We ran DFT-r2SCAN on LaRhGe (space group P4/nmm) and found that its E_form is -0.9 eV per atom.
We ran DFT-r2SCAN on the (110) surface of Pt6CuSn (space group Fm-3m) and found that its E_surf is 1.7 J/m².
We ran DFT-r2SCAN on TbZrO3Cl (space group C2/m) (remark: 4f moments left out) and found that its magnetic moment is 0.0 μB/atom.
When NbNiB (space group Cmcm, no. 63) is calculated with DFT-r2SCAN, the E_form is -0.6 eV per atom.
We ran a search for surface states (r2SCAN) on Cu₂GeTeS₂ (space group Imm2, no. 44) (remark: a learned potential puts a cut that couldn't be used 0.06 J/m² lower; a narrow gap among heavy atoms, without spin-orbit coupling) and found that its calculated extension of empty surface states into the gap from the conduction band edge is 0.00 eV, its calculated extent of occupied surface states into the band gap is 0.00 eV and its calculated total extent of surface states into the band gap is 0.00 eV.
When the (001) surface of Zr4AlGe7 (space group I-4m2) (slab: large) is calculated with RPBE, the RPBE adsorption energy of H is 0.32 eV, the OH adsorption energy (RPBE) is -0.252 eV and the RPBE adsorption energy of H relative to that of OH is 0.57 eV.
We ran DFT-r2SCAN on Cu₂TiAl (space group Fm3̄m, no. 225) and found that its elastic shear modulus is 67 GPa and its E-modulus is 175 GPa.
We ran DFT-r2SCAN on ScZn₂Ge (space group P4/mmm, no. 123) and found that its magnetic moment is 0.0 μB/atom.
When Mo31O45(TeO3) (space group R3) is calculated with r2SCAN+U, the elastic shear modulus is 57 GPa and the E-modulus is 156 GPa.
We ran r2SCAN+rVV10 on Mg₂CdZn₂Se₅ (space group I4̄m2, no. 119) and found that its atomic volume is 25 Å³ per atom.
We ran r2SCAN+U on BaFeF₄ (space group Cmc2₁, no. 36) and found that its magnetic moment is 0.0 μB/atom.
Measurements on SmH2 (Fm-3m) find a formation enthalpy of -187.4 kJ/mol (single crystal, 298 K). We ran DFT-r2SCAN on fluorite-type samarium dihydride and found that its E_form is -0.8 eV per atom.